Calculated properties

crystal & space group & case & theory & remark & result \\
\hline
CaSnTeO$_6$ & P312 & - & mBJ & - & mean electron effective mass 0.60 m_e \\
InGaSSe & P63mc & - & HSE06+D3(BJ) & - & calculated band gap 1.6 eV \\
W$_2$Ti$_2$S$_5$Se$_3$ & P3m1 & - & HSE06 & doubtful: it includes the strain energy of another functional's geometry & formation energy -0.9 eV/atom \\
ScAg$_2$AsS$_4$ & P2/m & - & HSE06 & - & volume 19 Å³/atom \\
Ir$_2$CuAl & P4/mmm & - & PBEsol+DMFT & - & largest lasting moment of a d shell in the paramagnet 0.031 μB; largest instantaneous moment of a d shell 0.465 μB; mass enhancement of the quasiparticles 1.008 \\
Sc$_2$RuPt & Fm$\bar{3}$m & - & OFR2 & - & density of states within about 0.2 eV of the Fermi level 0.279 states/eV per atom; mean Fermi velocity 5.287 10⁵ m/s \\
IrNi$_4$ & Immm & - & PET-OMat-S (machine-learned potential) & - & bulk modulus 217 GPa \\
Ga$_3$In$_4$As$_4$Sb$_3$ & R3m & +2% equibiaxial strain in (0001), other strain components zero & r2SCAN & - & energy relative to the unstrained cell 9.413 meV/atom; mean in-plane stress, positive in tension 2.522 GPa \\
GaAlNBi & Pmn2$_1$ & +3.6% equibiaxial strain in (010), other strain components zero & HSE06+D3(BJ) & - & density of states within about 0.2 eV of the Fermi level 0.252 states/eV per atom \\
MgRuCuZn & Pmmm & +1.2% isotropic strain within the (001) plane & vdW-DF2 & - & volume 15 Å³/atom \\
Ba$_3$Sc$_4$O$_9$ & R$\bar{3}$ & -1% isotropic strain within the (0001) plane & HSE06+BSE & - & refractive index at 589 nm with excitons 2.173 \\
Mn$_2$FePtNi$_2$ & P4mm & - & WC & - & net magnetic moment 1.9 μB/atom \\
C$_6$Br$_4$O$_6$Ru$_2$ & C2/m & [100], [010] shear strain component = +2.4% & HSE06+D3 & doubtful & mean electron effective mass 3.38 m_e \\
BaLaFeTaO$_6$ & Cm & at the lattice parameters of BaLaFeBiO$_6$ & PBEsol & - & density of states within about 0.2 eV of the Fermi level 0.503 states/eV per atom; spin polarisation near the Fermi level -100 %; largest spin moment on one atom 3.580 μB \\
InN & - & [11$\bar{2}$0], [1$\bar{1}$00] shear strain component = +1.5% & GFN1-xTB (tight binding) & - & energy relative to the unstrained cell 0.376 meV/atom; shear stress 0.460 GPa \\
CrZrNbN$_3$ & I4mm & - & SevenNet-0 (machine-learned potential) & - & elastic constant C44 53.38 GPa; Poisson's ratio (Hill average) 0.341; longitudinal speed of sound in a polycrystal 7.457 km/s; transverse speed of sound in a polycrystal 3.659 km/s; elastic Debye temperature 554.6 K \\